Computed values

Compound; Symmetry; Case; Method; Remark; Result
amorphous InGaZnO4 (cooled at 270 K/ps); -; "O atom (bonded to 3 In and 1 Ga; 3.13 Å from the defect) at an O vacancy holding two H (charge 0; as two H on metals; the missing O was bonded to 2 In, 1 Ga and 1 Zn; nearest metals Ga at 1.8 Å, In at 2.2 Å, In at 2.3 Å, Zn at 2.3 Å and In at 3.6 Å)"; HSE06 on r²SCAN geometries; "such values missed their lab check; a learned potential made the glass"; ¹⁷O quadrupolar coupling constant C_Q 2.02 MHz
α-quartz SiO2; P3221; B on Si's site next to interstitial H, charge +1, spin 1/2, about C1 symmetry, nucleus: Si with 4 O at 1.60 to 1.65 Å, 3.39 Å from the atom with the most spin; hybrid DFT (HSE06); HSE06, which gave the structure, may spread the hole too far; "integrated spin magnetization in the atom's Voronoi volume -0.001 electrons; s-orbital spin population in the atom's PAW sphere -0.001 electrons; PAW-sphere p spin population of the atom -0.003 electrons; d contribution to the site's PAW-sphere spin magnetisation 0.001 electrons"
reaction Al(iPr-amd)Cl2* → AlCl2* + iPr-amd* on Al-terminated θ-CuAl2(001); -; iPr-amd: N,N'-diisopropylacetamidinate; rev-vdW-DF2; -; "transition-state Al–N bond length for the bond being broken 2.85 angstrom; imaginary frequency of the transition state (magnitude, rigid slab) 94 cm^-1; net atomic Bader charges summed over the adsorbate in the transition state -1.66 e; change in forward activation energy on including zero-point energy 0.02 eV"
orthorhombic PbZrO3; -; Au-on-Zr substitution; G0W0@r²SCAN + r²SCAN relaxation energies; "spin-orbit coupling matters here, and is left out; less sure for a partly filled d or f shell; the host's gap is unsure; not converged with the cell's size; not checked against measurements"; "transition level ε(1+/1−) measured from the VBM 1.14 eV; transition level ε(1−/3−) measured from the VBM 1.30 eV"
cubic In2O3; -; H at an interstitial site neighboring a N-on-O substitution, charge +1, spin 1/2, about C1 symmetry, nucleus: In with 4 O at 2.07 to 2.23 Å and 1 N at 2.15 Å, 2.15 Å from the atom with the most spin; PBEsol on HSE06 geometries; "this charge is never the stable one; the isotropic part lacks core polarization"; "isotropic hyperfine coupling constant a_iso for ¹¹⁵In -192 MHz; ¹¹⁵In dipolar hyperfine coupling T (A∥ = A_iso + 2T) -2.62 MHz"
[Ti(C4H5O4)(OH)3(H2O)] species in an aqueous medium; -; "distorted octahedral, singlet, ligand bound by 2 carboxyl O, protonated at carboxyl O; ligand, in any protonation state: succinate"; B3LYP-D4/C-PCM with no outer waters; -; "bond distance d(O–H) for the H with the most positive atomic charge 0.974 angstrom; zero-point energy 415.7 kJ/mol; coordination number of Ti 6"
reaction Ir(MeCp)(cod)* → Ir(cod)* + (MeCp)* on Ir(111) precovered with 0.6 (MeCp) per nm²; -; 1.61 nm² cell, cod: 1,5-cyclooctadiene; harmonic transition-state theory on optB88-vdW//rev-vdW-DF2; "the same calculation in rev-vdW-DF2 missed its lab check on clean surfaces' barriers; the saddle is mainly another motion than the bond's breaking; may be too fast, as any rise to the separated fragments isn't counted"; "200 °C forward rate constant, log10(k/s⁻¹) 2.0; 300 °C forward rate constant, log10(k/s⁻¹) 4.0; 400 °C forward rate constant, log10(k/s⁻¹) 5.4"
amorphous fluorinated silicon oxide (SiOF) with 7 at.% fluorine (simulation cell Si36F8O68); -; reaction Si-O + NH3 → Si-NH2 + H-O of one molecule with one Si-O bond, at one 1.62 Å bond picked as typical, with the attacked Si bonded to 4 O, and the leaving O to 2 Si at an angle of 150° to the bond, at the transition state; r²SCAN+rVV10; the glass is a bond-switching model; "imag. freq. (rest of host fixed) 200 cm^-1; Si–O distance (attacked atom to leaving atom) 2.52 angstrom; Si–N distance (attacked atom to the molecule's N) 1.84 angstrom; distance d(N–H) between the molecule's N and the H being transferred 1.10 angstrom; O···H distance (leaving atom to transferred atom) 1.46 angstrom"
cubic BAs; -; Zr-on-B substitution, with the pure elements as reservoirs; hybrid DFT (HSE06); "a hybrid suits this metal reservoir poorly; not checked against measurements"; "defect formation enthalpy with the Fermi energy at midgap 3.72 eV; most stable charge state with the Fermi level at midgap 1 e; formation energy in the +1 charge state with the Fermi level at the valence band maximum 2.80 eV; formation energy in the 0 charge state with the Fermi level at the valence band maximum 4.09 eV"
the gas-phase dissociative ionization e⁻ + PH2 → PH + H⁺ + 2 e⁻; -; -; B2GP-PLYP-D3(BJ)//ωB97X-D3(BJ); not checked against measurements; minimum energy thermochemically required for the reaction at 0 K 16.77 eV
nickel silicide NiSi2; #225; cleavage along the (110) plane, fluorite-type structure, cut between atomic planes 1.90 Å apart, with Ni and Si outermost on both sides; RPBE on rescaled r²SCAN geometries; not checked against measurements; "work of cleavage into two relaxed (1×1) surfaces 1.943 J m⁻²; ideal work of separation W_sep to create two unrelaxed surfaces 2.18 J m⁻²; peak cohesive stress in unrelaxed cleavage, approximated by the stress at r2SCAN's peak-stress opening 20.3 GPa"
bare cubic TaN(100), distorted; -; "C atom (in C3H10NSi; bonded to 3 H and Si, and to Ta of the surface) of reacted SiMe3(NHSiMe3) (split into C3H10NSi (on Ta) and C3H9Si (on Ta)), coverage 0.65 per nm²"; r²SCAN+rVV10; "the thin slab distorts; the surface is metastable, as it has a lower form; other products may be lower"; "distance from C to its nearest bonded H neighbour 1.09 angstrom; max. C-H bond distance 1.10 angstrom; r(C-Si) 1.89 angstrom; bond length between adsorbate C and surface Ta 2.86 angstrom; height above the topmost non-hydrogen atom of the adsorbate-free surface 2.2 angstrom"
diamond cubic Si; #227; substitutional Pt neighboring substitutional N, charge 0, spin 1/2, about C1 symmetry, nucleus: Si with 1 Pt at 2.34 Å and 3 Si at 2.35 to 2.40 Å, 2.34 Å from the atom with the most spin; hybrid DFT (HSE06); this charge is never the stable one; "integrated spin magnetization in the atom's Voronoi volume 0.074 electrons; s-orbital spin population in the atom's PAW sphere 0.005 electrons; PAW-sphere p spin population of the atom 0.019 electrons; d contribution to the site's PAW-sphere spin magnetisation 0.003 electrons"
bare (110) face of tungsten; -; "bis(ethylbenzene)molybdenum adsorbed on a full inhibitor layer of (dimethylamino)trimethylsilane (bound by SiMe3(NMe2) → SiC5H14N* + ½ H2; 2.0 per nm²), less one molecule per cell,, 1.48 nm² cell"; optB88-vdW//r²SCAN+rVV10; "not checked against measurements; a structure isn't fully relaxed"; adsorption energy for molecular (undissociated) adsorption, negative if favorable -1.95 eV
the aqueous equilibrium [Ge(C2H3O2)(OH)3(H2O)] + C2H4O2 ⇌ [Ge(C2H3O2)(C2H4O2)(OH)3] + H2O; -; ligand, in any protonation state: acetate; r²SCAN-D4/SMD//B3LYP-D4 with 12 explicit outer waters; not checked against measurements, and ωB97M-V/SMD's mean absolute error on binding constants is 1.8 log units; log10(K_eq) at T = 25 °C -3.0
polar orthorhombic Pca2₁ HfO2 with an O vacancy at the 180° domain wall on (010); -; with the tetragonal pattern reversed and the polar layers in register, which is locally Pbca, at +1% biaxial strain across the polar axis, charge +2, defect at (0.25, 0.25, 0.25) of the non-polar parent's cell, 4-fold O site, one defect per 53 Å² of wall; LDA on r²SCAN+rVV10 geometries; "not checked against measurements; uncorrected for its images' field, which can attract the wall"; "E_b to the domain wall (positive if attractive) -0.002 eV; abs(E_domain 1 − E_domain 2) of the defect 0.000 eV"